First-principles data

With DFT-r2SCAN, we obtain for KHTeOF$_{4}$(10-1) surface (space group P2$_{1}$, #4) (terminated by 2 F, with Te beneath, from the bulk band edges) an E$_{vac}$ − E$_{CBM}$ of 1.7 eV.

With DFT-HSE06, we obtain for a (010) slab of lead titanium oxide (PbTi$_{2}$O$_{6}$) (space group C2/m, #12) (PbTi$_{2}$O$_{6}$-terminated, with PbTi$_{2}$O$_{6}$ beneath, from the bulk band edges) an E$_{vac}$ − E$_{CBM}$ of 5.6 eV.